First-principles data

compound; space group; theory; mixing enthalpy with respect to R-3 GeSi3 and R-3 CSi3 [meV/atom]
GeCSi6; R3; PET-MAD-S 1.6 (machine-learned potential); 92.23